DFT results

Within DFT-r2SCAN, CuAuAl2S4 [I-42m] is found to have a mean atoms-in-molecules (AIM) basin volume for Cu of 13.7 Å³, a mean atoms-in-molecules (AIM) basin volume for Au of 24.1 Å³, a mean atoms-in-molecules (AIM) basin volume for Al of 5.4 Å³ and a mean atoms-in-molecules (AIM) basin volume for S of 26.9 Å³. K3LiU2Se6 [C2/m] was studied in r²SCAN+rVV10, where its density of electronic states at ε_F equals 0.20 per eV per atom. Within DFT-r2SCAN, MgTi5In2 [Amm2] is found to have a log-log slope of magnetic moment versus volume of 0.62 and a bulk modulus of 91.8 GPa. LiAc2PuS5 [Cmc2_1] was studied in DFT-r2SCAN, where its mean atoms-in-molecules (AIM) basin volume for Li equals 3.5 Å³, its mean atoms-in-molecules (AIM) basin volume for Ac equals 24.2 Å³, its mean atoms-in-molecules (AIM) basin volume for Pu equals 20.5 Å³ and its mean atoms-in-molecules (AIM) basin volume for S equals 29.5 Å³. C14H12N6O6Zn [P2_1/c] was studied in r²SCAN+rVV10, where its nearest-neighbour Zn–N distance equals 2.08 Å. Within r²SCAN+U, CePuO5 [C2/c] is found to have a net magnetization of 0.3 μB per atom. Within r²SCAN+rVV10 shifted to the HSE06 gap, CdCl2·H2O [Cmcm] is found to have a long-wavelength limit of the optical refractive index n_∞ of 1.76, an electronic contribution to the dielectric constant of 3.08, a refractive index at 589 nm of 1.78, a birefringence Δn at long wavelengths of 0.039, an optical anisotropy Δn (589 nm) of 0.042 and a ν_d of 39. Na2DyWO4(PO4) [Ibca] was studied in DFT-r2SCAN, where its bulk modulus equals 64.9 GPa. Within r²SCAN+rVV10, Rb2Tl2CdBr6 [C2/m] is found to have a computed direct band gap of 3.26 eV and a computed E_g (with SOC) of 3.11 eV. Na3Sc2SbTe6 [C2/m] was studied in r²SCAN+rVV10, where its mean atoms-in-molecules (AIM) basin volume for Na equals 10.1 Å³, its mean atoms-in-molecules (AIM) basin volume for Sc equals 12.0 Å³, its mean atoms-in-molecules (AIM) basin volume for Sb equals 23.9 Å³ and its mean atoms-in-molecules (AIM) basin volume for Te equals 45.7 Å³. Within DFT-r2SCAN, Cu14AuGe [Amm2] is found to have a number of 3d electrons per copper atom in filled states of 9.8, an E_F-referenced center of mass of the occupied Cu 3d partial DOS of -3.01 eV, a number of 5d electrons per gold atom in filled states of 9.7, an E_F-referenced center of mass of the occupied Au 5d partial DOS of -5.75 eV, a number of 4s electrons per germanium atom in filled states of 1.6 and an E_F-referenced center of mass of the occupied Ge 4s partial DOS of -9.29 eV. La2AgSi [P2_1/m] was studied in DFT-r2SCAN, where its density of electronic states at ε_F equals 0.60 per eV per atom. Within DFT-r2SCAN, Y4UP5 [Immm] is found to have an unsigned on-site spin magnetic moment (U, w/ SOC) of 1.97 μ_B. Within DFT-r2SCAN, Pd4Pt2Au [C2/m] is found to have a mean atoms-in-molecules (AIM) basin volume for Pd of 14.5 Å³, a mean atoms-in-molecules (AIM) basin volume for Pt of 16.4 Å³ and a mean atoms-in-molecules (AIM) basin volume for Au of 16.8 Å³. MgSO4·H2O [C2/c] was studied in DFT-r2SCAN, where its effective mass of holes at an angle of 4° to [10−1] equals 4.4 m0, its hole effective mass along [010] equals 6.8 m0 and its effective mass of holes at an angle of 2° to [101] equals 13 m0. RbPbTmBr6 [P312] was studied in r²SCAN+rVV10, where its conduction-band density-of-states effective mass equals 2.3 m0, its N_c at 300 K equals 8.9e+19 cm^-3, its splitting between the lowest and second-lowest conduction bands equals 0.09 eV, its m_h* equals 6.5 m0, its m_dh* equals 6.8 m0 and its N_v at 300 K equals 4.4e+20 cm^-3.